DFT results

monoclinic LaPdAu3 [P21/m, No. 11]; r2SCAN; unscreened Drude plasma frequency ħω_p: 3.38 eV; lowest bare plasma energy over all polarisations: 3.18 eV; energy of the lowest plasmon mode: 10.31 eV; total solar absorptance of an opaque surface: 43 %; visible light transmission (VLT) through a 10 nm film: 31 %; spectral width of the hyperbolic regime: 0.00 eV
tetragonal CuAg2Au [I4/mmm, No. 139]; r2SCAN; unscreened Drude plasma frequency ħω_p: 7.96 eV; lowest bare plasma energy over all polarisations: 7.71 eV; −Re(ε)/Im(ε) at a wavelength of 633 nm: 4.6; total solar absorptance of an opaque surface: 17 %; visible light transmission (VLT) through a 10 nm film: 54 %; spectral width of the hyperbolic regime: 0.00 eV
orthorhombic Y3AsTe2 [Immm, No. 71]; r2SCAN+rVV10; unscreened Drude plasma frequency ħω_p: 4.22 eV; lowest bare plasma energy over all polarisations: 2.86 eV; energy of the lowest plasmon mode: 1.76 eV; optical transparency window width ΔE above the plasmon: 0.00 eV; total solar absorptance of an opaque surface: 58 %; visible light transmission (VLT) through a 10 nm film: 67 %
cubic VZn6 [Fm-3m, No. 225]; r2SCAN; unscreened Drude plasma frequency ħω_p: 4.84 eV; energy of the lowest plasmon mode: 12.95 eV; total solar absorptance of an opaque surface: 45 %; visible light transmission (VLT) through a 10 nm film: 32 %; mean interband ε″ (800–2500 nm): 26
orthorhombic SrAg2ZnIn [Imm2, No. 44]; r2SCAN; unscreened Drude plasma frequency ħω_p: 5.66 eV; lowest bare plasma energy over all polarisations: 4.78 eV; energy of the lowest plasmon mode: 9.78 eV; −Re(ε)/Im(ε) at a wavelength of 633 nm: 1.2; total solar absorptance of an opaque surface: 26 %; visible light transmission (VLT) through a 10 nm film: 35 %
tetragonal CaCuAlSi2 [I-4m2, No. 119]; r2SCAN; unscreened Drude plasma frequency ħω_p: 3.64 eV; lowest bare plasma energy over all polarisations: 3.36 eV; energy of the lowest plasmon mode: 15.38 eV; total solar absorptance of an opaque surface: 51 %; visible light transmission (VLT) through a 10 nm film: 21 %; spectral width of the hyperbolic regime: 0.00 eV
tetragonal CoNi3Al4 [P4/mmm, No. 123]; r2SCAN; unscreened Drude plasma frequency ħω_p: 5.61 eV; lowest bare plasma energy over all polarisations: 3.75 eV; energy of the lowest plasmon mode: 18.33 eV; −Re(ε)/Im(ε) at a wavelength of 633 nm: 0.12; total solar absorptance of an opaque surface: 40 %; visible light transmission (VLT) through a 10 nm film: 45 %
hexagonal ZrSi2 (zirconium disilicide) [P6222, No. 180]; r2SCAN; unscreened Drude plasma frequency ħω_p: 4.79 eV; lowest bare plasma energy over all polarisations: 4.22 eV; energy of the lowest plasmon mode: 18.28 eV; total solar absorptance of an opaque surface: 44 %; visible light transmission (VLT) through a 10 nm film: 19 %; spectral width of the hyperbolic regime: 0.00 eV
SrNiCuGe [R3m]; r2SCAN; unscreened Drude plasma frequency ħω_p: 4.85 eV; lowest bare plasma energy over all polarisations: 1.38 eV; energy of the lowest plasmon mode: 12.37 eV; −Re(ε)/Im(ε) at a wavelength of 633 nm: 0.55; total solar absorptance of an opaque surface: 43 %; visible light transmission (VLT) through a 10 nm film: 50 %
Er4NiGa12 [Im-3m]; r2SCAN; unscreened Drude plasma frequency ħω_p: 3.49 eV; energy of the lowest plasmon mode: 14.64 eV; −Re(ε)/Im(ε) at a wavelength of 633 nm: 0.16; total solar absorptance of an opaque surface: 32 %; visible light transmission (VLT) through a 10 nm film: 13 %; mean interband ε″ (800–2500 nm): 65
Y3Zn4Si2 [C2/m]; r2SCAN; unscreened Drude plasma frequency ħω_p: 3.14 eV; lowest bare plasma energy over all polarisations: 2.19 eV; energy of the lowest plasmon mode: 14.38 eV; −Re(ε)/Im(ε) at a wavelength of 633 nm: 0.08; total solar absorptance of an opaque surface: 48 %; visible light transmission (VLT) through a 10 nm film: 32 %
tetragonal Ba5Ag4In [P4/mmm, No. 123]; r2SCAN; unscreened Drude plasma frequency ħω_p: 3.54 eV; lowest bare plasma energy over all polarisations: 2.83 eV; energy of the lowest plasmon mode: 6.67 eV; total solar absorptance of an opaque surface: 46 %; visible light transmission (VLT) through a 10 nm film: 42 %; spectral width of the hyperbolic regime: 0.00 eV